{"compound": "Ti2NbHf3C6", "space_group": "C2/m", "system": "neutral Ti vacancy, relative to the pure elements, supercell of 24 atoms", "method": "r2SCAN+SOC", "remark": "doubtful: it includes the strain energy of another functional's geometry", "formation energy [eV]": 9.0}
{"compound": "In4Ga4P3As5", "space_group": "Pm", "method": "PBEsol+D3(BJ)", "calculated gap between filled and empty levels [eV]": 0.189}
{"compound": "Mo2Al", "space_group": "P-3m1", "system": "(10-11) surface, 6.6 Å film", "method": "v2-sregTM", "density of states within about 0.2 eV of the Fermi level [states/eV per atom]": 0.613}
{"compound": "Ru5W(10-10)", "space_group": "P-62m", "system": "8.2 Å thick film", "method": "TM", "density of states within about 0.2 eV of the Fermi level [states/eV per atom]": 1.288}
{"compound": "SnGa3Pt4Sr2", "space_group": "P-4m2", "system": "neutral antisite Sn on the Pt sublattice (site 3 of 3), 30-atom supercell", "method": "DFT (PBEsol)", "density of states within about 0.4 eV of the Fermi level [states/eV per atom]": 0.430}
{"compound": "Sn8PdAgNi4", "space_group": "C2/m", "method": "r2SCAN+rVV10", "formation energy [eV per atom]": -0.2}
{"compound": "Mo2WTaSe8", "space_group": "Imm2", "system": "substitutional Sc on the Mo site, 1/4 substitution", "method": "r2SCAN+D3(BJ)", "lattice constant a [Å]": 3.391, "lattice constant b [Å]": 25.70, "lattice constant c [Å]": 5.880, "mean distance from the doped site to its 6 nearest neighbours [Å]": 2.621, "change in volume per atom [%]": 2.507}
{"compound": "CdS", "space_group": "R3m", "method": "DFT (PBEsol)", "calculated widest gap near the Fermi level [eV]": 1.074, "calculated gap between filled and empty levels [eV]": 1.074, "observed": "CdS (wurtzite, P63mc): band gap 2.45 eV"}
{"compound": "NiPtCo4Fe6", "space_group": "P4mm", "method": "HSE06 hybrid DFT", "remark": "doubtful: it includes the strain energy of another functional's geometry", "formation energy [eV per atom]": -0.4}
{"compound": "Pd3Pt4(100)", "space_group": "Immm", "system": "6.9 Å thick film", "method": "MACE-MPA-0 (machine-learned potential)", "surface energy [J/m²]": 1.9}
{"compound": "Ca2NH(001)", "space_group": "Fd-3m", "system": "12.5 Å thick film", "method": "HSE06 hybrid DFT", "surface energy [J/m²]": 0.6}
{"compound": "Y8CTe4Se3", "space_group": "R-3m", "system": "neutral Y vacancy (13-fold site), 32-atom supercell", "method": "HSE06 hybrid DFT", "density of states within about 0.4 eV of the Fermi level [states/eV per atom]": 0.273}